DFT (LDA) run on Al₃AsP₂ in #156, neutral Al-site vacancy (V_Al) (next to 3 As and 1 P), 24-atom supercell, referenced to the pure elements (remark: doubtful: it includes the strain energy of another functional's geometry) finished: ΔEf = 4.24 eV
PET-OMat-S+D3(BJ) (machine-learned potential) run on InAlSbBi in #160, neutral In-on-Sb antisite (In_Sb), 28-atom supercell, referenced to the pure elements finished: ΔEf = 1.46 eV
PET-OMat-S (machine-learned potential) run on HfTa2Nb2C5 in Cm, neutral C vacancy (next to 3 Nb and 3 Ta), 30-atom cell, from the pure elements finished: ΔEf = -0.17 eV
DFT-PBEsol run on MgGeN2 in R3m, neutral N interstitial, 28-atom cell, from the pure elements finished: ΔEf = 2.74 eV
DFT-PBEsol run on hexagonal GaN, neutral N-site vacancy (V_N), Ga-rich limit, 36-atom supercell (remark: doubtful: it includes the strain energy of another functional's geometry) finished: ΔEf = 2.67 eV
SCAN run on GaSb in P3m1, neutral Ga-on-Sb antisite, 36-atom cell, Ga-rich (remark: doubtful: it includes the strain energy of another functional's geometry) finished: ΔEf = 0.90 eV
DFT-PBEsol run on GeSi4C in P3m1, neutral Ge vacancy, 24-atom cell, from the pure elements finished: ΔEf = 1.56 eV
revPBE run on tetragonal perovskite BaTiO₃, neutral O-site vacancy (V_O) (next to 1 Ti), 30-atom supercell, referenced to the pure elements (remark: doubtful: it includes the strain energy of another functional's geometry) finished: ΔEf = 5.27 eV
DFT-PBEsol run on rock-salt GdS, neutral Gd-site vacancy (V_Gd), Gd-rich limit, 32-atom supercell (remark: not the ground state) finished: ΔEf = 2.29 eV
DFT-PBEsol run on Ge₂Si₃ in #166, neutral H in an interstitial position (Hᵢ), Si-rich limit, 30-atom supercell finished: ΔEf = 1.30 eV
DFT-PBE run on Ti₃HfCN₃ in #123, neutral Hf-on-Ti antisite (Hf_Ti) (next to 6 N), 32-atom supercell, referenced to the pure elements finished: ΔEf = -0.20 eV
DFT-PBE run on Si₂GeSn in #187, neutral Si-site vacancy (V_Si) (next to 4 Si), 32-atom supercell, referenced to the pure elements (remark: doubtful: it includes the strain energy of another functional's geometry) finished: ΔEf = 2.55 eV
MS2 run on Cd₅HgS₆ in #6, neutral S-site vacancy (V_S) (site 3 of 6), 24-atom supercell, referenced to the pure elements (remark: doubtful: it includes the strain energy of another functional's geometry) finished: ΔEf = 1.69 eV
DFT-PBE run on Ga₃Al₂P₅ in #8, neutral native Ga interstitial (Gaᵢ), 30-atom supercell, referenced to the pure elements finished: ΔEf = 3.57 eV
SevenNet-l3i5 (machine-learned potential) run on cubic perovskite CsCaF₃ in #221, neutral Cs-site vacancy (V_Cs), 35-atom supercell, referenced to the pure elements finished: ΔEf = 4.64 eV
DFT (r2SCAN) run on RuCoNi2Si8 in P4/mmm, neutral Co interstitial, 24-atom cell, from the pure elements (remark: doubtful: it includes the strain energy of another functional's geometry) finished: ΔEf = -0.25 eV